## non-crystalline AlN, one H2 molecule, at one cell's bottleneck, in a ring of 3 Al and 3 N atoms, centred 1.63 Å from the nearest atom of the undisturbed glass, closest contact H to N 1.67 Å
r2SCAN+rVV10 results
remark: not checked against measurements; a learned potential made the glass; for the intact gas, which may also react with the glass
activation energy of permeability (peak of the lowest-barrier path across the glass, gas-phase reference): 4.90 eV
percolation barrier for diffusion through the glass, measured from the deepest site: 4.32 eV
zero-point vibrational energy correction to the permeation barrier height: 0.28 eV

## amorphous In2O3, O atom (bonded to 3 In; 2.59 Å from the defect) at an O vacancy holding one H (charge +1; as H on metal; the missing O was bonded to 4 In; nearest metals In at 2.0 Å, In at 2.1 Å, In at 2.4 Å, In at 2.4 Å and In at 3.7 Å)
r2SCAN results
remark: not checked against measurements; a learned potential made the glass; without the cell's charged background, about 0.2 eV higher per unit of positive charge; with the core hole its sign may differ
initial-state O 1s core-level binding energy shift relative to the O average in the defect-free film: 0.04 eV
initial-state O 1s core-level binding energy shift relative to the same atom in the defect-free structure: 0.15 eV

## PH₃ on bare beta-Si₃N₄(0001), coverage 0.67 per nm², reacted: split into PH2 (on Si) and H (on N), 1 P-H bond opened
r2SCAN+rVV10 results
remark: not checked against measurements; the surface is metastable, as it has a lower form; other products may be lower
reactive adsorption energy relative to the gas-phase molecule (negative = exothermic): -2.17 eV

## dissociative electron attachment to gas-phase SeOF₂ yielding SeF₂⁻ + O
CCSD(T)//ωB97X-D3(BJ) results
remark: not checked against measurements
thermodynamic threshold energy at 0 K: 2.52 eV

## Ti_ads on free-standing monolayer puckered SnS
dielectric-dependent range-separated hybrid r2SCAN results
remark: the defect holds the carrier little better than the perfect sheet does; the same atoms are lower as another defect; an unsure charge correction; such values missed their lab check
(-/2-) charge transition level above the VBM: 2.83 eV
(-/2-) charge transition level below the CBM: 0.25 eV
vacuum-aligned ε(-1/-2): -2.84 eV

## Y₂Ni₂In (P4/mbm)
r2SCAN results
lattice parameter a: 7.368 Å
c-axis lattice parameter: 3.665 Å

## tetragonal (P42/nmc) phase of Hf₀.₅Zr₀.₅O₂ doped with Sc on 6.25% of cation sites, with 1.56% of the O sites vacant for charge compensation, stress-free, one quasi-random Hf15Zr15Sc2O63 cell
r2SCAN results
remark: not checked against measurements
shortest pseudocubic lattice parameter: 5.077 Å
bpc (apc ≤ bpc ≤ cpc): 5.079 Å
largest of the three pseudocubic cell lengths: 5.191 Å

## isolated neutral Mn–In atom pair, lowest electronic state found, spin-unrestricted
scalar-relativistic MP2 results
remark: unlike r2SCAN's
net unpaired electron count at an internuclear distance of 0.3 Å: 0.00
net unpaired electron count at an internuclear distance of 1.1 Å: 0.00
net unpaired electron count at an internuclear distance of 1.2 Å: 0.00
net unpaired electron count at an internuclear distance of 1.3 Å: 0.00
net unpaired electron count at an internuclear distance of 2 Å: 8

## the gas-phase dissociative electron attachment e⁻ + Si(vinyl)Cl2 → SiCl2⁻ + C2H3
CCSD(T)//ωB97X-D3(BJ) results
remark: not checked against measurements
thermodynamic threshold energy at 0 K: 1.19 eV

## gas-phase dissociative electron attachment e⁻ + Si(OEt)2 → Si(OEt)⁻ + OEt
B2GP-PLYP-D3(BJ)//ωB97X-D3(BJ) results
remark: not checked against measurements; a structure keeps a stray imaginary mode
thermodynamic threshold energy at 0 K: 4.38 eV

## adsorbate-free CoSi₂(111) cut to expose an intact Si-Co-Si sandwich layer, surface Si atom (bonded to 3 Co, and to S of the adsorbate; 0.2 Å above the adsorbate-free surface's top heavy atom) beside adsorbed atomic S, coverage 0.91 per nm²
r2SCAN+rVV10 results
remark: a bond of the surface opens
smallest bonded Si–Co distance: 2.26 Å
maximum bond distance r_max(Si–Co): 2.42 Å
bond length between surface Si and adsorbate S: 2.35 Å

## the gas-phase dissociation TaPhF4⁺ → TaPhF3 + F⁺
ωB97M-V//ωB97X-D3(BJ) results
remark: not checked against measurements
reaction energy for dissociation at 0 K: 14.29 eV

## AlMe3 adsorbed on fluorinated bixbyite Y2O3(111), with 3.1 bridging F per nm², coverage 0.52 per nm², intact
ωB97M-V//r2SCAN+rVV10 results
remark: not checked against measurements; counts from the monomer, though the vapour can be largely dimers
energy of adsorption, negative when adsorption is favorable: -2.57 eV

## LaRu₂As₂ (I4/mmm), r2SCAN structure
LAK + Boltzmann transport with a constant relaxation time results
remark: the same calculation in r2SCAN missed its lab check on Hall coefficients for a constant mean free path; so anisotropic that a polycrystal's value can lie far from the mean
normal Hall coefficient at 295 K (low field along a, negative for n-type conduction): 2.57 ×10⁻¹⁰ m³/C
ordinary weak-field Hall coefficient at 295 K with the field along the c axis (negative for electron-like carriers): -4.50 ×10⁻¹⁰ m³/C
orientationally averaged weak-field ordinary Hall coefficient at 295 K: 0.215 ×10⁻¹⁰ m³/C

## amorphous SiCN:H dielectric whose H atomic fraction is 39% (represented by Si₃₆N₂₂C₂₈H₅₄), reaction Si-H + HF → Si-F + H2 of one molecule with one Si-H bond, at one 1.5 Å bond picked as typical, with the attacked Si bonded to 1 H, 1 N and 2 C, and the leaving H to 1 Si, with the molecule beside it, before it reacts
r2SCAN+rVV10 results
remark: the glass is a bond-switching model
QTAIM charge of the attacked Si center: 2.82 e
partial charge (Bader) on the leaving H: -0.68 e
q_Bader(F of the molecule): -0.81 e
Bader charge on the transferred H atom: 0.71 e

## an extra K atom in hydrogenated amorphous silicon, with 10% H, charge +1, mean over cells
r2SCAN results
remark: a learned potential made the glass; charge or spin leaves the guest in some cells; a saddle is unconfirmed
transition-state total magnetic moment for migration: 0 μB
nearest-neighbor distance of K at the transition state of migration: 2.42 Å
strain energy of the glass at the transition state of migration: 2.32 eV